Simulation summary

At the DFT-HSE06 level, an Al atom (bonded to 4 O at 1.74 to 1.82 Å; 4.7 Å from the defect's centre; 1.9 Å into the amorphous Al2O3 from the interface) at interstitial H (charge +1; 1.9 Å into the amorphous SiO2 from the interface) in a stack of non-crystalline Al2O3 layer over a non-crystalline SiO2 underlayer (remark: one small model of the interface) shows an intrinsic-atomic-orbital (IAO) charge of Al (ground state) of 1.37 e.
At the DFT-HSE06 level, an Al atom (bonded to 5 O at 1.77 to 1.99 Å; 2.1 Å from the defect's centre; 1.9 Å into the amorphous Al2O3 from the interface at the Ga face (0001) of Al0.25Ga0.75N) at an O vacancy (charge +2; 0.8 Å into the amorphous Al2O3 from the interface at the Ga face (0001) of Al0.25Ga0.75N) in a stack of Al2O3 film on the Al0.25Ga0.75N(0001) substrate (remark: one small model of the interface; the glass has partly ordered) shows an intrinsic-atomic-orbital (IAO) charge of Al (ground state) of 1.33 e.
At the DFT-HSE06 level, an Al atom (bonded to 5 O at 1.79 to 2.04 Å; 1.7 Å from the defect's centre; 2.0 Å into the amorphous Al2O3 from the interface) at an O vacancy (charge +2; 0.3 Å into the amorphous Al2O3 from the interface) in a stack of amorphous ZrO2 on amorphous Al2O3 (remark: one small model of the interface; includes a wider rearrangement of the stack; atoms move off their sites; the defect has rebonded away from its first site) shows an intrinsic-atomic-orbital (IAO) charge of Al (ground state) of 1.31 e.